Computed values

reaction SiClOCH(CH2N(CH3)2)(CH3)* → SiOCH(CH2N(CH3)2)(CH3)* + Cl* on Ni/Si-terminated NiSi(010) (axes b < a < c) / harmonic transition-state theory on optB88-vdW//rev-vdW-DF2 (remark: the same calculation in rev-vdW-DF2 missed its lab check on barriers; the surface itself rearranges) / log10(k<sub>f</sub>/s⁻¹) at 200 °C 8.4 / log10(k<sub>f</sub>/s⁻¹) at 300 °C 9.1 / log10(k<sub>f</sub>/s⁻¹) at 400 °C 9.6 / log₁₀(k_−1/s⁻¹), reverse step, per site with θ = 1 for each reacting adsorbate, T = 300 °C 7.9
fluorinated (-111)-oriented surface of monoclinic-phase HfO<sub>2</sub> with fluorine at 18.3 atoms per square nanometre, one impact of a neutral 5 eV H atom, incident along the normal, aimed at a point 0.1 Å from the highest Hf atom, on a line that passes 0.54 Å from F 1.8 Å above the top and 0.10 Å from Hf at the top, slab at 0 K / r2SCAN molecular dynamics (remark: not checked against measurements; one trajectory, not a mean) / substrate broken-bond count (final state) 0.00
amorphous Ta<sub>2</sub>O<sub>5</sub> with 4.7×10¹⁴ OH/cm², reaction O-H* + hexyne → O-(hexyne·H)* (hexyne = 3-hexyne), A = 1.27 nm² per cell / HSE06-D3(BJ)//r2SCAN+rVV10 (remark: not checked against measurements; one patch of a glass that a learned potential made; the slab has a lower form) / ΔE<sub>rxn</sub> (separated reactants → adsorbed products, surface annealed) -1.90 eV
interstitial H in loosely packed, low-density amorphous InGaZnO<sub>4</sub> (5.24 g/cm³), hydroxyl on Ga and Zn (O–metal distances 1.87 and 2.01 Å in that order), charge -1, closest O to H outside the hydroxyl at 2.02 Å / r²SCAN (remark: a learned potential made the glass; this method's wavenumbers just missed their lab check) / calculated harmonic O-H stretch frequency 3646 cm^-1 / R_O-H 0.968 angstrom / Q<sub>B</sub>(H) 0.58 e
neutral Ta atom interacting with a neutral Ir atom in vacuum, collision: head-on, energy: CM frame, electronic state: lowest found / scalar-relativistic ωB97M-V (remark: not checked against measurements) / minimum internuclear distance at a collision energy of 300 eV 0.985 angstrom / minimum internuclear distance at a collision energy of 1000 eV 0.762 angstrom / minimum internuclear distance at a collision energy of 3000 eV 0.580 angstrom
cleavage of oxygen from surface-bound MoOI, with MoI and O both staying adsorbed, on tetragonal MoSi<sub>2</sub>(112) terminated by silicon / harmonic transition-state theory on RPBE//rev-vdW-DF2 / log10(k<sub>f</sub>/s⁻¹) at 200 °C 1.6 / log10(k<sub>f</sub>/s⁻¹) at 300 °C 3.5 / log10(k<sub>f</sub>/s⁻¹) at 400 °C 4.9 / log₁₀(k_−1/s⁻¹), reverse step, per site with θ = 1 for each reacting adsorbate, T = 300 °C 3.5
substitutional vanadium at the W site with an adjacent H adatom in free-standing monolayer 2H-WSe<sub>2</sub> / HSE06 / favored charge state with the Fermi energy at the gap centre 0.00 e / highest thermodynamically stable charge state 0.00 e / stable charge state, min. -1 e
fourth intermediate in the aqueous cleavage of the Si-N bond of Si(NH2)3-NHSi(OH)3 (a cluster model of silicon nitride) by water (helped by H3PO4), 3 further explicit waters, etchant at 1 mol/L, associative path; at this point: adduct / ωB97M-V/SMD//B3LYP-D4 / WBI(Si–N_leaving) 0.69 / IAO partial charge of the central Si 1.72 e / charge of the departing N atom in the intrinsic atomic orbital basis -1.22 e